Calculated properties

shirokshinite (KNaMg2Si4O10F2); GGA-PBEsol; ΔHf: -2.89 eV per atom